DFT results

With r2SCAN, with a core hole, we obtain for Au3Ba3InO6 in R-3m a mean EB(O 1s) with the core hole included of 528.56 eV and a range of O 1s core-level binding energies across sites of 0.00 eV.

Calculations on Al20Li4O31 in R3 (element: O) with r2SCAN, with a core hole yield a mean EB(O 1s) with the core hole included of 530.99 eV and a range of O 1s core-level binding energies across sites of 0.75 eV.